DFT results

| Compound | Space group | System | Functional | Result |
|---|---|---|---|---|
| Hf4RhAu | P4/mmm | Y substituting for Hf (13-fold site), 1 in 16 | GGA-PBEsol | substitutional energy 0.81 eV |
| AgInSeSO8 | Cm | - | HSE | formation enthalpy -1.13 eV/atom |